According to DFT-PBEsol, CaMg5As4 (P-3m1) has an electron effective mass of 0.35 electron masses. At the DFT (LDA) level, Sr2SbI (R-3m) shows an electron effective mass of 0.33 electron masses. At the DFT (r2SCAN) level, Zn<sub>2</sub>Mg<sub>2</sub>STe<sub>3</sub> (#8) shows an electron effective mass of 0.21 electron masses. At the rev-vdW-DF2 level, In<sub>2</sub>Mg<sub>2</sub>S<sub>3</sub>Te<sub>2</sub> (#164) shows an electron effective mass of 0.30 electron masses. At the DFT-PBEsol level, HfSnSi<sub>2</sub>O<sub>8</sub> (#10) shows an electron effective mass of 0.50 electron masses. According to DFT-PBEsol, gold gallium telluride (AuGa<sub>5</sub>Te<sub>8</sub>) (#111) (remark: doubtful: the gap is so narrow that the bands may be inverted) has an electron effective mass of 0.06 electron masses. At the MS0 level, TiBaAs<sub>2</sub>O<sub>8</sub> (#147) (remark: doubtful) shows an electron effective mass of 2.22 electron masses. According to DFT (r2SCAN), tin ruthenium phosphide (Sn<sub>4</sub>RuP<sub>4</sub>) (#1) has an electron effective mass of 0.25 electron masses.